First-principles data

formula & space group & functional & remark & top optical phonon [cm-1] \\
\hline
Ga5AlSbAs5 & Pm & PET-OMat-S (machine-learned potential) & without LO-TO splitting & 347 \\